According to GGA-PBEsol, trigonal GaAl2AsP2 (P3m1) has an isotropically averaged refractive index n(λ → ∞) of 3.095.
At the PBEsol on HSE06 bands + SOC level, NaCl-type MgSe shows a directionally averaged electron mobility at 300 K of 145.7 cm²/(V s) and a hole mobility at 300 K averaged over x, y and z of 23.80 cm²/(V s).